DFT results

GeSnSe2 (Pma2) by MACE-MPA-0 (machine-learned potential) (remark: doubtful: it includes the strain energy of another functional's geometry) → enthalpy of formation -0.31 eV per atom